PBE+D3(BJ) predicts that a neutral Te interstitial in Sb2SeTe2 [R3m] (35-atom cell) has a maximum host-atom displacement Δr<sub>max</sub> of 1.611 Å.

GGA-PBEsol predicts that a neutral As interstitial in In6P3As2Sb [P1] (24-atom cell) has a maximum host-atom displacement Δr<sub>max</sub> of 0.933 Å.

rev-vdW-DF2 predicts that a neutral F interstitial defect in trigonal Ge<sub>2</sub>As<sub>2</sub>Te<sub>5</sub> [P-3m1, no. 164] (36-atom cell) has a maximum host-atom displacement Δr<sub>max</sub> of 0.065 Å.

PBE+D3(BJ) predicts that a neutral Li interstitial in W2Mo2SSe7 [Cm] (24-atom cell) has a maximum host-atom displacement Δr<sub>max</sub> of 0.107 Å.

GGA-PBE gives a neutral Mn self-interstitial in ilmenite-type MnSnO<sub>3</sub> (40-atom cell) a maximum host-atom displacement Δr<sub>max</sub> of 0.667 Å.

GGA-PBE predicts that a neutral Li interstitial defect in monoclinic ordered Sc<sub>0.875</sub>In<sub>0.125</sub>N [C2/m, no. 12] (32-atom cell) has a maximum host-atom displacement Δr<sub>max</sub> of 0.336 Å.

rev-vdW-DF2 gives a neutral Se self-interstitial in hexagonal MoSeTe [P6<sub>3</sub>mc, no. 186] (24-atom cell) a maximum host-atom displacement Δr<sub>max</sub> of 0.369 Å.

GGA-PBE predicts that a neutral C self-interstitial in triclinic Zr<sub>8</sub>CN<sub>7</sub> [P-1, no. 2] (32-atom cell) has a maximum host-atom displacement Δr<sub>max</sub> of 0.629 Å.

GGA-PBE predicts that a neutral Si self-interstitial in orthorhombic ScNbSi<sub>2</sub> [Pmc2<sub>1</sub>, no. 26] (32-atom cell) has a maximum host-atom displacement Δr<sub>max</sub> of 0.395 Å.

GGA-PBE predicts that a neutral H interstitial defect in rhombohedral TaCu [R-3m, no. 166] (32-atom cell) has a maximum host-atom displacement Δr<sub>max</sub> of 0.163 Å.

GGA-PBEsol predicts that a neutral H interstitial defect in LiNbO3-type LiTaO<sub>3</sub> (40-atom cell) has a maximum host-atom displacement Δr<sub>max</sub> of 1.075 Å.

r²SCAN predicts that a neutral As self-interstitial in lautite (CuAsS) (24-atom cell) has a maximum host-atom displacement Δr<sub>max</sub> of 0.783 Å.

GGA-PBE gives a neutral Ca self-interstitial in hexagonal CaGa<sub>2</sub>P<sub>2</sub> [P6<sub>3</sub>/mmc, no. 194] (30-atom cell) a maximum host-atom displacement Δr<sub>max</sub> of 0.323 Å.

GGA-PBE predicts that a neutral Cu interstitial defect in wurtzite ZnO (36-atom cell) has a maximum host-atom displacement Δr<sub>max</sub> of 1.100 Å.

GGA-PBEsol predicts that a neutral O interstitial in Ge3SSeTe [Cm] (24-atom cell) has a maximum host-atom displacement Δr<sub>max</sub> of 0.608 Å.

GGA-PBE gives a neutral C interstitial in TaMo3N4 [P-3m1] (32-atom cell) a maximum host-atom displacement Δr<sub>max</sub> of 0.795 Å.

GGA-PBEsol predicts that a neutral N interstitial defect in tetragonal Cu<sub>2</sub>Zn [I4/mmm, no. 139] (27-atom cell) has a maximum host-atom displacement Δr<sub>max</sub> of 0.251 Å.

LDA gives a neutral In interstitial in AlInGa2S6 [R3] (30-atom cell) a maximum host-atom displacement Δr<sub>max</sub> of 0.505 Å.

GGA-PBEsol predicts that a neutral Cd self-interstitial in monoclinic CdBiO<sub>2</sub>Br [P2<sub>1</sub>/m, no. 11] (30-atom cell) has a maximum host-atom displacement Δr<sub>max</sub> of 0.622 Å.

GGA-PBEsol gives a neutral O interstitial defect in tetragonal Na<sub>4</sub>BaS<sub>2</sub>Br<sub>2</sub> [P4/mmm, no. 123] (36-atom cell) a maximum host-atom displacement Δr<sub>max</sub> of 0.413 Å.

GGA-PBE gives a neutral Sn interstitial in Sn3SiGe4 [P3m1] (32-atom cell) a maximum host-atom displacement Δr<sub>max</sub> of 2.034 Å.

GGA-PBE gives a neutral In vacancy (site 1 of 3) in rhombohedral ordered In<sub>0.75</sub>Al<sub>0.25</sub>N [R3m, no. 160] (32-atom cell) a maximum host-atom displacement Δr<sub>max</sub> of 0.287 Å.

PBE+D3(BJ) predicts that a neutral H interstitial defect in monoclinic ordered W<sub>0.5</sub>Mo<sub>0.5</sub>Te<sub>2</sub> [P2<sub>1</sub>/m, no. 11] (24-atom cell) has a maximum host-atom displacement Δr<sub>max</sub> of 0.161 Å.

GGA-PBE gives a neutral Mg self-interstitial in orthorhombic ordered Mg<sub>0.25</sub>Cd<sub>0.75</sub>S [Amm2, no. 38] (32-atom cell) a maximum host-atom displacement Δr<sub>max</sub> of 1.376 Å.

GGA-PBE predicts that a neutral O self-interstitial in rhombohedral In<sub>2</sub>CO [R3m, no. 160] (28-atom cell) has a maximum host-atom displacement Δr<sub>max</sub> of 0.549 Å.

GGA-PBEsol predicts that a neutral Cu interstitial in ZrS2 [P21/c] (24-atom cell) has a maximum host-atom displacement Δr<sub>max</sub> of 0.252 Å.

GGA-PBEsol gives a neutral In self-interstitial in hexagonal InAlO<sub>3</sub> [P6<sub>3</sub>/mmc, no. 194] (30-atom cell) a maximum host-atom displacement Δr<sub>max</sub> of 1.186 Å.

GGA-PBEsol gives a neutral In interstitial in rock-salt InN [Fm-3m] (32-atom cell) a maximum host-atom displacement Δr<sub>max</sub> of 0.563 Å.

GGA-PBEsol gives a neutral Si self-interstitial in trigonal ordered Si<sub>1.5</sub>Ge<sub>0.5</sub>C [P3m1, no. 156] (24-atom cell) a maximum host-atom displacement Δr<sub>max</sub> of 2.288 Å.

GGA-PBE predicts that a neutral H interstitial in Zn4SnSiO8 [F-43m] (28-atom cell) has a maximum host-atom displacement Δr<sub>max</sub> of 0.424 Å.

GGA-PBE predicts that a neutral Li interstitial defect in tetragonal SrTiO<sub>3</sub> [P4mm, no. 99] (40-atom cell) has a maximum host-atom displacement Δr<sub>max</sub> of 0.418 Å.

GGA-PBEsol predicts that a neutral H interstitial defect in rock-salt ZrN [Fm-3m, no. 225] (32-atom cell) has a maximum host-atom displacement Δr<sub>max</sub> of 0.126 Å.